Simulation summary

formula  space group  case  functional  remark  result
wurtzite GaN  P63mc  Ta on Ga's site  r2SCAN  -  Q$_{Bader}$(Ta), q = +2 2.54 e
germanium-I  -  Ta interstitial (Ta$_{\mathrm{i}}$)  r2SCAN  -  Q$_{Bader}$(Ta), q = +1 0.97 e; Q$_{Bader}$(Ta), q = 0 0.93 e
GaAl$_{7}$N$_{8}$  Cm  Ta dopant on an Al site (Ta$_{\mathrm{Al}}$), ordered compound, not a random alloy, Wyckoff site 4b, 4 × N at d$_{avg}$ = 1.89 Å  r2SCAN  this charge state isn't settled  Q$_{Bader}$(Ta), q = -1 1.43 e